We ran DFT-PBEsol on magnesium in an interstitial position (Mg_{i}) in GaN (charge +2) and found that its smallest eigenvalue of the on-site force-constant matrix of Mg is 12.2 eV/Å², its middle eigenvalue of the on-site force-constant matrix of Mg is 17.9 eV/Å² and its maximum principal value of the onsite force-constant tensor Φ_ii of the magnesium atom is 17.9 eV/Å².

We ran DFT (r2SCAN) on a magnesium-for-aluminum substitution (MgAl) in AlSb (charge -1) and found that its direction-independent on-site spring constant k of magnesium is 5.9 eV/Å².